formula, case, theory, remark, result
AsH₃ on the fully Si–Cl terminated Si(111) surface, "coverage 0.87 per nm², intact", r2SCAN+rVV10, -, "deformation energy of the substrate 0.00 eV; adsorbate contribution to the deformation energy 0.00 eV; interaction energy between the deformed adsorbate and the deformed surface -0.15 eV; E_ads,nl (nonlocal dispersion part of the adsorption energy) -0.10 eV; change in vibrational zero-point energy (ZPE) due to adsorption 0.02 eV; highest harmonic wavenumber of the adsorbate 2200 cm-1"
MoCl₅ on a fluorinated β-Ga₂O₃(010) slab with 2.9 terminal and 8.7 bridging F per square nanometre, "coverage 0.73 per nm², intact", r2SCAN+rVV10, "the surface is metastable, as it has a lower form; at best metastable, as a reacted form is lower in r2SCAN+rVV10", "deformation energy of the substrate 1.09 eV; adsorbate contribution to the deformation energy 0.96 eV; interaction energy between the deformed adsorbate and the deformed surface -3.95 eV; E_ads,nl (nonlocal dispersion part of the adsorption energy) -0.54 eV; change in vibrational zero-point energy (ZPE) due to adsorption 0.04 eV; highest harmonic wavenumber of the adsorbate 481 cm-1"
"SiMe3(NMe2) adsorbed on fluorinated bixbyite In2O3(111), with 10.1 F per nm²", "coverage 0.56 per nm², intact", r2SCAN+rVV10, one of several forms of this termination, "deformation energy of the substrate 0.63 eV; adsorbate contribution to the deformation energy 0.35 eV; interaction energy between the deformed adsorbate and the deformed surface -2.42 eV; E_ads,nl (nonlocal dispersion part of the adsorption energy) -0.47 eV"
GaEt3 adsorbed on bare AlN(10-10), "coverage 1.08 per nm², intact", r2SCAN+rVV10, "at best metastable, as a reacted form is lower in r2SCAN+rVV10", "deformation energy of the substrate 0.50 eV; adsorbate contribution to the deformation energy 1.81 eV; interaction energy between the deformed adsorbate and the deformed surface -5.07 eV; E_ads,nl (nonlocal dispersion part of the adsorption energy) -0.69 eV"
InMe3 adsorbed on graphite(0001), "coverage 0.77 per nm², intact", r2SCAN+rVV10, -, "deformation energy of the substrate 0.00 eV; adsorbate contribution to the deformation energy 0.02 eV; interaction energy between the deformed adsorbate and the deformed surface -0.65 eV; E_ads,nl (nonlocal dispersion part of the adsorption energy) -0.41 eV"
CF₄ adsorbed on aminated monoclinic HfO₂ (001) with surface densities of 3.8 bridging NH₂ and 3.8 bridging OH per nm², "coverage 0.95 per nm², intact", r2SCAN+rVV10, "the surface is metastable, as it has a lower form", "deformation energy of the substrate 0.00 eV; adsorbate contribution to the deformation energy 0.00 eV; interaction energy between the deformed adsorbate and the deformed surface -0.31 eV; E_ads,nl (nonlocal dispersion part of the adsorption energy) -0.20 eV; change in vibrational zero-point energy (ZPE) due to adsorption 0.01 eV; highest harmonic wavenumber of the adsorbate 1247 cm-1"
"HNMe2 adsorbed on chlorinated α-Al2O3(0001), with 5.1 terminal Cl and 5.1 bridging OH per nm²", "coverage 0.73 per nm², intact", r2SCAN+rVV10, "distant slab atoms move, so it may depend on the cell's size; at best metastable, as a reacted form is lower in r2SCAN+rVV10", "deformation energy of the substrate 1.40 eV; adsorbate contribution to the deformation energy 0.10 eV; interaction energy between the deformed adsorbate and the deformed surface -2.60 eV; E_ads,nl (nonlocal dispersion part of the adsorption energy) -0.39 eV"
"Mo(C6H6)2 adsorbed on bare θ-TaN(0001), ending in Ta", "coverage 1.12 per nm², intact", r2SCAN+rVV10, "partly dissociated, with a bond stretched by over 18%; the surface is metastable, as it has a lower form", "deformation energy of the substrate 0.31 eV; adsorbate contribution to the deformation energy 10.23 eV; interaction energy between the deformed adsorbate and the deformed surface -16.22 eV; E_ads,nl (nonlocal dispersion part of the adsorption energy) -1.39 eV"
"EtOH adsorbed on GaN(0001), with three Cl for every four top Ga atoms", "coverage 0.95 per nm², intact", r2SCAN+rVV10, the slab has an unscreened polarization field; a bond of the surface opens, "deformation energy of the substrate 1.44 eV; adsorbate contribution to the deformation energy 0.11 eV; interaction energy between the deformed adsorbate and the deformed surface -2.37 eV; E_ads,nl (nonlocal dispersion part of the adsorption energy) -0.28 eV"
W(CO)₆ on 4H-SiC(0001) terminated by one H atom per surface Si atom, "coverage 1.02 per nm², intact", r2SCAN+rVV10, -, "deformation energy of the substrate 0.00 eV; adsorbate contribution to the deformation energy 0.00 eV; interaction energy between the deformed adsorbate and the deformed surface -0.29 eV; E_ads,nl (nonlocal dispersion part of the adsorption energy) -0.27 eV"
"Pt(MeCp)Me3 adsorbed on hydroxylated wurtzite ZnO(0001), with 5.6 bridging OH per nm²", "coverage 0.92 per nm², intact", r2SCAN+rVV10, "partly dissociated, with a bond stretched by over 18%; the slab has an unscreened polarization field; a bond of the surface opens", "deformation energy of the substrate 1.75 eV; adsorbate contribution to the deformation energy 2.31 eV; interaction energy between the deformed adsorbate and the deformed surface -5.54 eV; E_ads,nl (nonlocal dispersion part of the adsorption energy) -0.74 eV"
CF₂ adsorbed on Cu(100) bearing a half-monolayer c(2×2) Cl adlayer in fourfold hollow sites, "coverage 0.99 per nm², intact", r2SCAN+rVV10, a bond of the surface opens, "deformation energy of the substrate 1.22 eV; adsorbate contribution to the deformation energy 0.08 eV; interaction energy between the deformed adsorbate and the deformed surface -1.58 eV; E_ads,nl (nonlocal dispersion part of the adsorption energy) -0.24 eV; change in vibrational zero-point energy (ZPE) due to adsorption 0.08 eV; highest harmonic wavenumber of the adsorbate 1062 cm-1"
"HNMe2 adsorbed on Ge(111), with one H on each top Ge atom", "coverage 0.80 per nm², intact", r2SCAN+rVV10, -, "deformation energy of the substrate 0.02 eV; adsorbate contribution to the deformation energy 0.00 eV; interaction energy between the deformed adsorbate and the deformed surface -0.30 eV; E_ads,nl (nonlocal dispersion part of the adsorption energy) -0.19 eV"
NH₂ adsorbed on OH-terminated amorphous Ta₂O₅ (4.7 OH nm⁻²), "coverage 0.79 per nm², intact", r2SCAN+rVV10, "one small patch, and a learned potential made the glass; the surface is metastable, as it has a lower form; at best metastable, as a reacted form is lower in r2SCAN+rVV10", "deformation energy of the substrate 0.66 eV; adsorbate contribution to the deformation energy 0.01 eV; interaction energy between the deformed adsorbate and the deformed surface -1.62 eV; E_ads,nl (nonlocal dispersion part of the adsorption energy) -0.14 eV; change in vibrational zero-point energy (ZPE) due to adsorption 0.14 eV; highest harmonic wavenumber of the adsorbate 3503 cm-1"
"WF6 adsorbed on InP(100)-(2×2), ending in P dimers with one H each", "coverage 0.72 per nm², intact", r2SCAN+rVV10, -, "deformation energy of the substrate 0.27 eV; adsorbate contribution to the deformation energy 1.39 eV; interaction energy between the deformed adsorbate and the deformed surface -2.27 eV; E_ads,nl (nonlocal dispersion part of the adsorption energy) -0.34 eV"
SiMe3Cl adsorbed on a free monolayer of MoSe2, "coverage 0.66 per nm², intact", r2SCAN+rVV10, -, "deformation energy of the substrate 0.00 eV; adsorbate contribution to the deformation energy 0.00 eV; interaction energy between the deformed adsorbate and the deformed surface -0.37 eV; E_ads,nl (nonlocal dispersion part of the adsorption energy) -0.29 eV"
"Si2H6 adsorbed on fluorinated anatase TiO2(101), with 5.2 terminal F and 5.2 bridging F per nm²", "coverage 0.86 per nm², intact", r2SCAN+rVV10, "at best metastable, as a reacted form is lower in r2SCAN+rVV10", "deformation energy of the substrate 0.00 eV; adsorbate contribution to the deformation energy 0.00 eV; interaction energy between the deformed adsorbate and the deformed surface -0.29 eV; E_ads,nl (nonlocal dispersion part of the adsorption energy) -0.21 eV"
"PH₃ on amorphous Si₃N₄ bearing F and NH at 4.3 and 4.3 per nm², respectively", "coverage 0.86 per nm², intact", r2SCAN+rVV10, "one small patch, and a learned potential made the glass; the surface is metastable, as it has a lower form", "deformation energy of the substrate 0.01 eV; adsorbate contribution to the deformation energy 0.00 eV; interaction energy between the deformed adsorbate and the deformed surface -0.36 eV; E_ads,nl (nonlocal dispersion part of the adsorption energy) -0.17 eV; change in vibrational zero-point energy (ZPE) due to adsorption 0.04 eV; highest harmonic wavenumber of the adsorbate 2421 cm-1"
Ti(OiPr)4 adsorbed on bare GaAs(110), "coverage 0.55 per nm², intact", r2SCAN+rVV10, -, "deformation energy of the substrate 0.53 eV; adsorbate contribution to the deformation energy 0.81 eV; interaction energy between the deformed adsorbate and the deformed surface -3.25 eV; E_ads,nl (nonlocal dispersion part of the adsorption energy) -0.87 eV"
SiHMe3 adsorbed on bare rutile SnO2(110), "coverage 0.78 per nm², intact", r2SCAN+rVV10, "at best metastable, as a reacted form is lower in r2SCAN+rVV10", "deformation energy of the substrate 0.14 eV; adsorbate contribution to the deformation energy 0.15 eV; interaction energy between the deformed adsorbate and the deformed surface -1.61 eV; E_ads,nl (nonlocal dispersion part of the adsorption energy) -0.40 eV"
W(CO)₆ adsorbed on a freestanding MoS₂ monolayer with one S vacancy per 16 top-layer S sites, "coverage 0.72 per nm², intact", r2SCAN+rVV10, "at best metastable, as a reacted form is lower in r2SCAN+rVV10", "deformation energy of the substrate 0.00 eV; adsorbate contribution to the deformation energy 0.01 eV; interaction energy between the deformed adsorbate and the deformed surface -0.48 eV; E_ads,nl (nonlocal dispersion part of the adsorption energy) -0.38 eV"
CO₂ on F-functionalized α-cristobalite SiO₂(101) (4.9 F per nm²), "coverage 0.61 per nm², intact", r2SCAN+rVV10, -, "deformation energy of the substrate 0.01 eV; adsorbate contribution to the deformation energy 0.00 eV; interaction energy between the deformed adsorbate and the deformed surface -0.25 eV; E_ads,nl (nonlocal dispersion part of the adsorption energy) -0.12 eV; change in vibrational zero-point energy (ZPE) due to adsorption 0.01 eV; highest harmonic wavenumber of the adsorbate 2410 cm-1"
"EtSH adsorbed on fluorinated bixbyite Y2O3(111), with 9.3 F per nm²", "coverage 0.52 per nm², intact", r2SCAN+rVV10, one of several forms of this termination, "deformation energy of the substrate 0.08 eV; adsorbate contribution to the deformation energy 0.04 eV; interaction energy between the deformed adsorbate and the deformed surface -0.86 eV; E_ads,nl (nonlocal dispersion part of the adsorption energy) -0.24 eV"
Al(111) with adsorbed NO and no other surface species or termination layer, "coverage 0.91 per nm², intact", r2SCAN+rVV10, "at best metastable, as a reacted form is lower in r2SCAN+rVV10", "deformation energy of the substrate 0.18 eV; adsorbate contribution to the deformation energy 2.57 eV; interaction energy between the deformed adsorbate and the deformed surface -5.65 eV; E_ads,nl (nonlocal dispersion part of the adsorption energy) -0.12 eV; change in vibrational zero-point energy (ZPE) due to adsorption 0.05 eV; highest harmonic wavenumber of the adsorbate 876 cm-1"